## Bi3TeSe6 (P21/m)
r²SCAN+rVV10 results
heat of formation: -0.3 eV/atom

## ScInTe3 (Cmc21), N_Te, on the 4a site, fractional coordinates 0, 0.4, 0.69
r²SCAN+rVV10 with HSE06 band edges results
acceptor ionization energy (0/-): 0.03 eV
trap depth Ec − Et (0/-): 1.13 eV

## Ba2MgBi2 (Cmc21), V_Mg, growth conditions giving the lowest defect formation energy
r²SCAN+rVV10 with HSE06 band edges results
remark: further charges may be stable
formation energy (EF = Eg/2): 1.06 eV

## ZrVTe4 (C2/m)
r²SCAN+rVV10 results
exfoliation energy normalised by in-plane area: 21.5 meV/Å^2
energy of exfoliation: 91 meV/atom
exfoliation energy from a more stable stacking: 22.1 meV/Å^2
monolayer DOS at EF: 0.36 per eV per atom
monolayer work function: 5.22 eV

## CaCuO2 (Cmmm), (111) surface, top layer O, then CaCu, O and CaCu, from the bulk band edges
DFT (r2SCAN) results
E_vac − E_VBM: 4.7 eV

## ordered MgSe0.75S0.25 (Pmn21), N_S
r²SCAN+rVV10 with HSE06 band edges results
spectral width of the emission at room temperature (e⁻ capture, initial q = 0): 0.42 eV

## Zr3PdPt2In2Ga (Amm2), (010) surface, top layer In, then Pt
DFT (r2SCAN) results
electron work function: 4.6 eV

## half-Heusler GdPtSb, (110) surface, top layer GdPtSb, then GdPtSb, from the bulk band edges
hybrid DFT (HSE06) results
electron affinity χ: 2.9 eV

## InGa3As4 (P-43m), C on As's site, in the growth that favours it most
r²SCAN+rVV10 with HSE06 band edges results
formation energy (EF = Eg/2): 1.85 eV

## ZnSiAsP (I212121), (110) surface, ending in ZnSiAs2 over ZnSiP2, from the bulk band edges
DFT (r2SCAN) results
electron affinity χ: 4.0 eV

## Sn(SeO3)2 (P21/c), (011) surface, top layer O, then Se and O
DFT (r2SCAN) results
outward displacement of the outermost O atoms relative to the slab centre: -0.33 Å

## CoC2O4·2H2O (C2/c), (20-1) surface, top layer 2 H, then O, from the bulk band edges
hybrid DFT (HSE06) results
E_vac − E_VBM: 6.0 eV

## Sc7V9O24 (P1), (010) surface, top layer O, then VO, from the bulk band edges
r²SCAN+U results
E_vac − E_VBM: 4.0 eV

## Cs2ZrF6 (P-3m1), Er on Zr's site
r²SCAN with HSE06 band edges results
remark: further charges may be stable
number of unpaired electrons outside 4f shells in charge state 0: 1
number of unpaired electrons outside 4f shells in charge state -1: 0.00

## AgVP2Se6 (P1), (001) surface, ending in Se over 2 Se, from the bulk band edges
r²SCAN+rVV10 results
E_vac − E_VBM: 5.5 eV

## alpha-Al2O3 (R-3c), Be_Al
hybrid DFT (HSE06) results
M_tot (q = +1): 2 Bohr magnetons
M_tot (q = 0): 1 Bohr magnetons
M_tot (q = -1): 0 Bohr magnetons